clean Cu(111), ordered monolayer of the amine C18H39N (R-NH2 → RNH2*, R = octadecyl), 3.64 molecules/nm², 1 per cell by BEEF-vdW on rev-vdW-DF2 geometries (remark: not checked against measurements) => reaction energy per molecule (from the uncoated surface and the gas, negative if favourable) -1.23 eV, work function of the uncoated surface 4.99 eV